DFT results

Formula; Space group; Case; Functional; Volume [A^3/atom]
La2RuAlO6; Fm-3m; -; DFT-r2SCAN; 11.6
In2S2Se; Cc; -3% biaxial strain in the (001) plane; PET-MAD-S 1.6 (machine-learned potential); 22.6